{"formula": "Bi4SbS7", "sg": "Cm", "xc": "r2SCAN+rVV10", "mean net atomic charge of Bi from Bader analysis [e]": 1.29, "mean net atomic charge of Sb from Bader analysis [e]": 1.21, "mean net atomic charge of S from Bader analysis [e]": -0.91}